Crystal & Space group & Case & Theory & Remark & Result \\
\hline
amorphous HfO$_{2}$ with one added Pd atom & - & charge state +2, E$_{F}$ at midgap, averaged over the lowest-energy site of each cell & PBEsol on r2SCAN geometries & not checked against measurements; a learned potential made the glass; the glass settled further in some cells & dissolution energy relative to bulk Pd 2.38 eV; solution energy relative to a free Pd atom -2.06 eV \\
cubic Ni$_{3}$Si & Pm$\bar{3}$m, no. 221 & Pd atom occupying a Ni lattice site & r²SCAN & not checked against measurements & solution energy of Pd relative to bulk Pd and bulk Ni 0.49 eV \\
orthorhombic Mo$_{2}$C & Pbcn, no. 60 & Fe atom occupying a C lattice site, element-rich limits at μ$_{i}$ = μ$_{i}$(pure element) or where a vacancy formation energy reaches zero, other compounds neglected & PBEsol on r2SCAN geometries & not checked against measurements & dissolution energy of Fe from bulk Fe (Mo-rich) 3.40 eV; dissolution energy of Fe from bulk Fe (C-rich) 4.01 eV \\
tetragonal IrO$_{2}$ & P4$_{2}$/mnm, no. 136 & V_O–He complex, He in V_O (5 O, 2 Ir nearby), solution energy with vacancy formation, μ_He = He gas, μ_O = elemental O & r2SCAN+rVV10 on rescaled r2SCAN geometries & not checked against measurements & solution energy without ZPE correction 5.57 eV; ZPE-corrected solution energy (ZPE from r2SCAN) 5.67 eV \\
orthorhombic RhSi & Pnma, no. 62 & V_Rh–S complex, 4 Si and 1 Rh around the S atom, energy to form the vacancy counted, S$_{2}$ gas as the S source, removed Rh placed in a pure Rh reservoir & PBEsol on rescaled r2SCAN geometries & not checked against measurements & solution energy without ZPE correction 2.21 eV; ZPE-corrected solution energy (ZPE from r2SCAN) 2.25 eV \\
cubic NiSi$_{2}$ & Fm$\bar{3}$m, no. 225 & V_Si–C complex, C next to 4 Si, one Ni atom moved from its own site to a site of Si, including the vacancy's formation, C taken from diamond, removed Si referred to the pure element & PBEsol on rescaled r2SCAN geometries & not checked against measurements & solution energy without ZPE correction 3.24 eV \\
amorphous WO3 & - & one He atom, at one cell's lowest site, centred 3.01 Å from the nearest atom of the undisturbed glass, closest contact He to O 3.02 Å & rev-vdW-DF2 on r2SCAN+rVV10 geometries & not checked against measurements; a learned potential made the glass; its cells are open ones, with large voids & ΔE$_{sol}$ (free gas → dissolved state, negative if exothermic) -0.04 eV \\
extra W atom in methyl-doped organosilicate glass (SiCOH) at one CH3 to three Si & - & charge state +1, E$_{F}$ at midgap, averaged over the lowest-energy site of each cell & DD-PBE0 on r2SCAN geometries & not checked against measurements; the glass is a bond-switching model; this method may prefer other sites & solution energy relative to a free W atom -1.99 eV \\
cubic PtAl$_{2}$ & Fm$\bar{3}$m, no. 225 & In atom occupying a Pt lattice site, element-rich limits at μ$_{i}$ = μ$_{i}$(pure element) or where a vacancy formation energy reaches zero, other compounds neglected & r²SCAN & not checked against measurements & dissolution energy of In from bulk In (Pt-rich) 3.23 eV; dissolution energy of In from bulk In (Al-rich) 0.33 eV \\
hexagonal V$_{2}$AlC & P6$_{3}$/mmc, no. 194 & Y atom occupying a vanadium lattice site & PBEsol on r2SCAN geometries & not checked against measurements & solution energy of Y relative to bulk Y and bulk V 2.35 eV \\
an extra Mo atom in amorphous MgSiO3 & - & charge +3, Fermi level at mid-gap, mean over cells' lowest sites & r2SCAN+rVV10 on r2SCAN geometries & not checked against measurements; a learned potential made the glass & dissolution energy relative to bulk Mo 2.73 eV; solution energy relative to a free Mo atom -3.26 eV \\
amorphous La$_{2}$O$_{3}$ with one added Ga atom & - & charge state +1, E$_{F}$ at midgap, averaged over the lowest-energy site of each cell & r2SCAN+rVV10 on r2SCAN geometries & not checked against measurements; a learned potential made the glass; the glass settled further in some cells; charge or spin leaves the guest in some cells & dissolution energy relative to bulk Ga -0.20 eV; solution energy relative to a free Ga atom -3.23 eV \\
hexagonal NbN & P$\bar{6}$m2, no. 187 & Au atom occupying a Nb lattice site, element-rich limits at μ$_{i}$ = μ$_{i}$(pure element) or where a vacancy formation energy reaches zero, other compounds neglected & RPBE on r2SCAN geometries & not checked against measurements & dissolution energy of Au from bulk Au (Nb-rich) 5.19 eV; dissolution energy of Au from bulk Au (N-rich) 3.28 eV \\
Mo3Si & Pm-3n & Cl trapped at a vacancy of Mo, Cl next to 6 Mo and 3 Si, including the vacancy's formation, Cl taken from Cl2 gas, removed Mo referred to the pure element & r²SCAN & not checked against measurements & solution energy without ZPE correction 4.05 eV; ZPE-corrected solution energy 4.08 eV \\
amorphous CaMgSi2O6 & - & one Ar atom, at one cell's lowest site, centred 2.59 Å from the nearest atom of the undisturbed glass, closest contact Ar to O 2.83 Å & PBE0-D3(BJ) on r2SCAN+rVV10 geometries & not checked against measurements; a learned potential made the glass & ΔE$_{sol}$ (free gas → dissolved state, negative if exothermic) 0.34 eV \\
cubic ZrN & Fm$\bar{3}$m, no. 225 & V_N–S complex, S coordinated by 6 Zr, vacancy formation energy included, S from H$_{2}$S releasing H$_{2}$, removed N referenced to elemental N & r2SCAN+rVV10 on rescaled r2SCAN geometries & not checked against measurements & solution energy without ZPE correction 2.77 eV; ZPE-corrected solution energy (ZPE from r2SCAN) 2.71 eV \\